Calculated properties

1. triclinic BLaN2 (P-1, no. 2): DFT (r2SCAN) magnetic moment 0.0 μB/atom